First-principles data

compound & symmetry & case & functional & remark & defect formation enthalpy ΔH$_{f}$ [eV] \\
\hline
AuNiBi2 & P-3m1 & neutral Bi vacancy, 36-atom cell, from the pure elements & HSE & doubtful: it includes the strain energy of another functional's geometry & 1.5 \\
ordered GaSe$_{0.5}$S$_{0.5}$ & No. 8 & neutral Ga antisite on the Se site (site 2 of 3), 36-atom supercell, elemental reference states & PET-OMat-S (machine-learned potential) & doubtful: it includes the strain energy of another functional's geometry & 3.0 \\
ordered AlP$_{0.4}$Sb$_{0.6}$ & No. 44 & neutral Sb antisite on the Al site (next to 1 P and 3 Sb), 30-atom supercell, elemental reference states & GGA-PBEsol & - & 1.9 \\
ordered Sn$_{0.1875}$Ge$_{0.8125}$ & No. 8 & neutral Sn vacancy (site 1 of 3), Sn-rich limit, 48-atom supercell & r²SCAN+SOC & doubtful: it includes the strain energy of another functional's geometry & 0.0 \\
MgHf$_{3}$Pd$_{4}$ & No. 123 & neutral Hf vacancy (site 1 of 3), 32-atom supercell, elemental reference states & MACE-MPA-0 (machine-learned potential) & - & 1.8 \\
TaWMo$_{2}$S$_{8}$ & No. 6 & neutral Mo vacancy (site 1 of 2), 24-atom supercell, elemental reference states & vdW-DF-cx & doubtful: it includes the strain energy of another functional's geometry & 6.4 \\
CaAu$_{6}$Ge$_{2}$ & No. 123 & neutral Au vacancy (14-fold site), 36-atom supercell, elemental reference states & GGA-PBEsol & - & 0.7 \\
Hf3Ta2Ge3 & P63/mcm & neutral Hf vacancy, 32-atom cell, from the pure elements & r²SCAN & - & 2.7 \\
FeTi$_{2}$O$_{5}$ (iron dititanate) & No. 2 & neutral O vacancy (next to 1 Fe and 3 Ti), 32-atom supercell, elemental reference states & GGA-PBEsol & doubtful & 4.8 \\
Cs$_{2}$CaCd$_{2}$Te$_{4}$ & No. 12 & neutral Cd self-interstitial, 36-atom supercell, elemental reference states & r²SCAN & - & 1.5 \\
Zr$_{4}$AuGa & No. 124 & neutral Au antisite on the Zr site, 24-atom supercell, elemental reference states & vdW-DF-C09 & doubtful: it includes the strain energy of another functional's geometry & 0.2 \\
L13 Pt$_{3}$Cu & - & neutral Cu antisite on the Pt site (next to 4 Cu and 8 Pt), Cu-rich limit, 32-atom supercell & PET-OMAD-S (machine-learned potential) & - & -0.2 \\
Mo4Ge3Si5 & P4mm & neutral Si vacancy (site 5 of 5), 48-atom cell, from the pure elements & r²SCAN+D3(BJ)-ATM & - & 3.1 \\
MgNi$_{4}$P$_{2}$ & No. 136 & neutral Ni vacancy, 28-atom supercell, elemental reference states & MACE-MPA-0 (machine-learned potential) & - & 1.2 \\
Ga4Al2N3P3 & P2 & neutral Al vacancy (site 2 of 2), 24-atom cell, from the pure elements & SOGGA & - & 3.2 \\
TiSn$_{3}$S$_{8}$ & No. 166 & neutral Sn self-interstitial, 24-atom supercell, elemental reference states & r²SCAN & - & -0.2 \\